DFT results

MgO2 (space group Pa-3), Sc substituting for Mg, 1 in 16; DFT-r2SCAN; total spin magnetic moment of the cell: 1 μ_B; largest atomic spin magnetic moment: 0.123 μ_B
uranium oxytelluride (space group P4/nmm), nitrogen atom occupying an oxygen lattice site, substituted fraction x = 1/8; HSE03; total spin magnetic moment of the cell: 16.05 μ_B; largest atomic spin magnetic moment: 1.713 μ_B
Sc4Al3N7 (space group Cm), neutral aluminum vacancy (site 3 of 3), 42-atom supercell; optB88-vdW (remark: doubtful: the moment doesn't fit the electron count, so bands are partly filled on this k-mesh); total spin magnetic moment of the cell: 1.126 μ_B; largest atomic spin magnetic moment: 0.188 μ_B
InAl3P3As (space group R3m), neutral indium vacancy, 32-atom supercell; PBEsol+SOC (remark: doubtful: the moment doesn't fit the electron count, so bands are partly filled on this k-mesh); total spin magnetic moment of the cell: 0.775 μ_B; largest atomic spin magnetic moment: 0.248 μ_B; highest atom-resolved orbital moment m_L in absolute value: 0.000 μ_B